Calculated properties

## wurtzite GaN (space group P6$_{3}$mc), native nitrogen interstitial adjacent to aluminum substituting for gallium, charge 0, spin 1/2, about C1 symmetry, nucleus: N with 1 N at 1.36 Å, 2 Ga at 1.89 to 1.95 Å and 1 Al at 2.15 Å, part of the defect, 1.36 Å from the atom with the most spin
HSE06 results
¹⁴N HFC principal value A$_{ii}$ (lowest in magnitude): -7.86 MHz
¹⁴N A-tensor eigenvalue of intermediate magnitude: -8.74 MHz
principal ¹⁴N hyperfine coupling constant of largest magnitude: 36.0 MHz
core spin-polarisation contribution to the ¹⁴N Fermi contact term: -14.0 MHz

## β-Si3N4 (space group P63/m), interstitial Si, charge +1, spin 1/2, about S6 symmetry, nucleus: N with 3 Si at 1.75 to 1.77 Å, 2.52 Å from the atom with the most spin, mean of 6 alike
HSE06 results
¹⁴N HFC principal value A$_{ii}$ (lowest in magnitude): 1.63 MHz
¹⁴N A-tensor eigenvalue of intermediate magnitude: 1.72 MHz
principal ¹⁴N hyperfine coupling constant of largest magnitude: 4.64 MHz
core spin-polarisation contribution to the ¹⁴N Fermi contact term: -0.71 MHz